Simulation summary

Q: What does r2SCAN with HSE06 band edges give for an aluminum-on-silicon substitution in chalcopyrite BeSiP2?
A: The acceptor ionization energy (0/-) is 0.09 eV and the transition level ε(0/-) measured down from the CBM is 1.78 eV.

Q: What does DFT-HSE06 give for a chlorine-on-oxygen substitution in In3AlO6 (R-3) (site 18f at 0.02 0.2 0.4) (remark: further charges may be stable)?
A: The transition level ε(+/0) measured from the VBM is 3.31 eV and the donor ionization energy (+/0) is 0.03 eV.

Task: estimate the r2SCAN+rVV10 with HSE06 band edges result for a fluorine-on-tellurium substitution in Ge2TeSe (Pm) (remark: further charges may be stable).
Answer: transition level ε(+/-) measured from the VBM 0.15 eV and transition level ε(+/-) measured down from the CBM 0.05 eV

Q: What does DFT-r2SCAN give for the silicon–indium complex (Si_{Hf}–In_{Hf}) in monoclinic HfO2?
A: The acceptor ionization energy (0/-) is 0.48 eV.

Task: estimate the r2SCAN with HSE06 band edges result for a lanthanum self-interstitial in LaTa3O9 (C2/m) (remark: further charges may be stable; Its formation energy is below zero at every Fermi level, so either the crystal takes up this defect in bulk, or a competing phase that would limit it isn't listed).
Answer: transition level ε(3+/2+) measured from the VBM 3.78 eV, transition level ε(3+/2+) measured down from the CBM 0.01 eV, transition level ε(2+/+) measured from the VBM 3.79 eV, transition level ε(2+/+) measured down from the CBM 0.00 eV, transition level ε(+/0) measured from the VBM 3.79 eV and donor ionization energy (+/0) 0.00 eV

Q: What does DFT-HSE06 give for an indium-on-cadmium substitution in AgCd2AlO4 (I-42m)?
A: The transition level ε(+/0) measured from the VBM is 1.34 eV and the donor ionization energy (+/0) is 0.02 eV.

Q: What does DFT-HSE06 give for an antimony-on-germanium substitution in BaCu2GeSe4 (P3121)?
A: The transition level ε(+/0) measured from the VBM is 0.97 eV, the donor ionization energy (+/0) is 0.70 eV, the acceptor ionization energy (0/-) is 1.29 eV and the transition level ε(0/-) measured down from the CBM is 0.38 eV.

Q: What does r2SCAN+rVV10 with HSE06 band edges give for Sn on In's site in In3AlSb4 (P-43m)?
A: The transition level ε(+/0) measured from the VBM is 0.83 eV and the donor ionization energy (+/0) is 0.00 eV.